{"compound": "Cs2Ni3S4", "space_group": "P63/mmc", "system": "Cl replacing S (Cl_S), Wyckoff position 4e at (0, 0, 0.15)", "method": "r2SCAN+rVV10 with HSE06 band edges", "remark": "further charges may be stable", "transition level above valence band (+1/0) [eV]": 1.05, "transition level below conduction band (+1/0) [eV]": 1.33, "transition level above valence band (0/-1) [eV]": 1.59, "transition level below conduction band (0/-1) [eV]": 0.79}
{"compound": "LaSb3O9", "space_group": "Cmcm", "system": "Sb on La's site", "method": "DD-RSH-CAM", "remark": "further charges may be stable", "transition level above valence band (+1/0) [eV]": 1.06, "transition level below conduction band (+1/0) [eV]": 4.00}
{"compound": "Zn2As2O7", "space_group": "C2/c", "system": "Zn vacancy, site 8f at 0.18 0.31 0.71", "method": "HSE06", "transition level above valence band (-1/-2) [eV]": 1.48, "transition level below conduction band (-1/-2) [eV]": 2.72}
{"compound": "Ga3AlN4", "space_group": "Cm", "system": "antisite N on the Ga sublattice (N_Ga), crystallographic site 2a located at 0, 0, 0", "method": "r2SCAN with HSE06 band edges", "transition level above valence band (+2/+1) [eV]": 0.61, "transition level below conduction band (+2/+1) [eV]": 3.12, "transition level above valence band (+1/0) [eV]": 1.93, "transition level below conduction band (+1/0) [eV]": 1.80, "transition level above valence band (0/-1) [eV]": 2.50, "transition level below conduction band (0/-1) [eV]": 1.23}